DFT results

At the DFT-PBEsol level, a neutral interstitial B atom (B(i)) in Zr6C5 (C2/m) (33-atom host supercell) shows an electronic density of states near the Fermi level (within about 0.4 eV) of 0.280 states/eV per atom.

According to DFT-PBEsol, a Pb-for-Mg substitution (PbMg) in MgRh2Pt (P4/mmm) (site fraction 1/8) has a substitutional energy of 1.60 eV.

At the DFT-PBEsol level, a (1 0 0)-oriented surface of SrZnBiSb (I4/mmm) (6.7 Å thick layer) (remark: doubtful: the cell's symmetry or starting geometry may have kept it from a lower structure) shows a surface energy γ of 0.67 J m-2.

At the r²SCAN+SOC level, the (110) surface of Nb2VAu (P4/mmm) (9.1 Å film) shows an electronic density of states near the Fermi level (within about 0.2 eV) of 0.921 states/eV per atom.